At the HSE06 + transition-state theory with a kT/h prefactor level, an intact In–O bond close to the interface between amorphous SiO2 and the amorphous InGaZnO4 beneath it (model 2) (0.4 Å into the amorphous SiO2 from interface 1, total charge 0, reaction: In-O + H2O → In-OH + H-O) (remark: one path at one site in one model; the bonds that change differ from those named; an end point may not be fully relaxed; may include a change elsewhere in the stack; the start differs between HSE06 and r2SCAN; not checked against measurements) shows a log₁₀ of the forward reaction rate (s⁻¹) including zero-point energy at 125 °C of -15.6 and a log₁₀ of the forward reaction rate (s⁻¹) including zero-point energy at 400 °C of -3.7.
At the RPBE + transition-state theory with a kT/h prefactor level, an O vacancy near the interface of nitrided SiO2 on Si(001) (5.0 Å into the amorphous SiO2 from interface 1, total charge 0, reaction: Si-Si + H2 → Si-H + H-Si) (remark: one path at one site in one model; not checked against measurements) shows a log₁₀ of the forward reaction rate (s⁻¹) including zero-point energy at 125 °C of -20.6, a log₁₀ of the forward reaction rate (s⁻¹) including zero-point energy at 400 °C of -6.7, a log10(k_reverse [s⁻¹]) at 125 °C, incl. ZPE of -9.7 and a log10(k_reverse [s⁻¹]) at 400 °C, incl. ZPE of -0.2.
At the HISS + transition-state theory with a kT/h prefactor level, host-network oxygen near the interface of a-InGa3Zn2O8 covered by a-Al2O3 (3.0 Å into the amorphous Al2O3 from interface 1, total charge +1, reaction: O-H → H on another O, sought towards the channel's middle) (remark: one path at one site in one model; not checked against measurements) shows a log₁₀ of the forward reaction rate (s⁻¹) including zero-point energy at 125 °C of 5.0, a log₁₀ of the forward reaction rate (s⁻¹) including zero-point energy at 400 °C of 8.5, a log10(k_reverse [s⁻¹]) at 125 °C, incl. ZPE of 9.1 and a log10(k_reverse [s⁻¹]) at 400 °C, incl. ZPE of 10.9.
At the r2SCAN+rVV10 + transition-state theory with a kT/h prefactor level, an undercoordinated C atom with three Si neighbours near the interface of 4H-SiC/SiO2 on the polar faces of the 4H-SiC (0.8 Å into the 4H-SiC from interface 2, the C face, (000-1), of 4H-SiC against SiO2, total charge 0, reaction: C• + HF → C-F + H) (remark: one path at one site in one model; not checked against measurements) shows a log₁₀ of the forward reaction rate (s⁻¹) including zero-point energy at 125 °C of -15.6, a log₁₀ of the forward reaction rate (s⁻¹) including zero-point energy at 400 °C of -3.7, a log10(k_reverse [s⁻¹]) at 125 °C, incl. ZPE of 1.1 and a log10(k_reverse [s⁻¹]) at 400 °C, incl. ZPE of 6.2.